[DFT-r2SCAN] AlGaIn2O6 (space group Cm) (remark: doubtful: the cell and its end members may not have kept one structure): energy of mixing from Ga3AlO6 and In3AlO6 in the Cm structure = 17.61 meV/atom